compound  space group  theory  density of states within about 0.2 eV of the Fermi energy [states/eV per atom]
PtSn4  Ccce  DFT (LDA)  0.328
monoclinic ordered Hf0.5Ti0.5WSi2  Pm, monoclinic  DFT (LDA)  0.634